DFT results

In experiments on MnF3 (C2/c), the Curie-Weiss temperature is 8 K (Curie-Weiss fit above about 50 K, magnetic susceptibility). At the r2SCAN+U fit to orders level, MnF3 (manganese(III) fluoride) (No. 15) shows a spin-wave bandwidth (total-energy mapping method) of 57 meV, a θ_CW (fit to energies of magnetic configurations) of 213 K and a spin-wave stiffness D from energy mapping of 52 meV Å².

According to r²SCAN, NaAgMoO4 (No. 63) has a formation energy per atom of -1.77 eV/atom.

According to r2SCANh, Mg2ZnWO6 (No. 146) has a theoretical VBM–CBM gap of 4.30 eV.

According to HSE, FeCr3S6 (No. 146) has a theoretical lowest direct bandgap of 1.78 eV and a density of 3.54 g/cm³.

According to r2SCAN+rVV10, Co3FeSe8 (No. 10) has a maximum local moment m_max of 1.16 μ_B, a μ_0M of 0.17 T, an abs(P(E_F)) of 100 % and an energy of the lowest non-ferromagnetic order relative to the ferromagnetic state of 43 meV per magnetic atom.

According to r2SCAN+rVV10, K3Sb2Te3 (No. 146) has an average volume per atom of 41.9 Å^3/atom.

According to HSE, BaZr(BO3)2 (barium zirconium borate) (No. 166) has a magnetic moment per atom of 0.00 μB per atom.

At the HSE level, YOI (yttrium oxyiodide) (No. 129) shows a theoretical lowest direct bandgap of 4.77 eV.